DFT results

- monoclinic tin dioxide in P2/m, no. 10: DFT (LDA) density ρ 6.65 g/cm3; vs experiment: SnO2 (P42/mnm): density = 6.95 g/cm³ (298 K)
- NaNbO3 in P-1: DFT-r2SCAN density ρ 4.03 g/cm3, E_coh 5.89 eV atom⁻¹; vs experiment: NaNbO3 (orthorhombic, Pbcm): density = 4.55 g/cm³
- rhombohedral Nb3Al2Li3O12 in R-3, no. 148: DFT-r2SCAN density ρ 4.74 g/cm3, energy relative to competing phases 74 meV/atom, E_coh 6.12 eV atom⁻¹
- monoclinic BeHI in P21/c, no. 14: r2SCAN+rVV10 density ρ 3.65 g/cm3, energy relative to competing phases 12 meV/atom, E_coh 2.93 eV atom⁻¹
- Li16Sr6AgSi6 in Fm-3m: DFT-r2SCAN density ρ 2.49 g/cm3, energy relative to competing phases -2 meV/atom, E_coh 2.62 eV atom⁻¹, electronic density of states at the Fermi level N(EF) 0.11 per eV per atom
- orthorhombic GaScS3 in Pmn21, no. 31: DFT-r2SCAN density ρ 3.24 g/cm3, energy relative to competing phases 2 meV/atom, E_coh 4.65 eV atom⁻¹
- trigonal VTiSiC in P-3m1, no. 164: DFT-r2SCAN density ρ 4.80 g/cm3, energy relative to competing phases 67 meV/atom, E_coh 6.13 eV atom⁻¹, electronic density of states at the Fermi level N(EF) 0.38 per eV per atom
- orthorhombic BiAuNa2 in Cmcm, no. 63: DFT-r2SCAN density ρ 7.01 g/cm3, energy relative to competing phases -34 meV/atom, E_coh 2.42 eV atom⁻¹
- cubic Pd3CaC in Pm-3m, no. 221: DFT-r2SCAN density ρ 8.06 g/cm3, energy relative to competing phases 255 meV/atom, E_coh 4.60 eV atom⁻¹, electronic density of states at the Fermi level N(EF) 0.75 per eV per atom
- triclinic NaNbSi2O7·3H2O in P1, no. 1: DFT-r2SCAN density ρ 2.86 g/cm3, energy relative to competing phases 32 meV/atom, E_coh 4.99 eV atom⁻¹
- orthorhombic Mn3SmSb3 in Cmcm, no. 63: DFT-r2SCAN density ρ 5.87 g/cm3, energy relative to competing phases 125 meV/atom
- monoclinic KSbO2 in C2/c, no. 15: rev-vdW-DF2 density ρ 4.31 g/cm3, energy relative to competing phases -38 meV/atom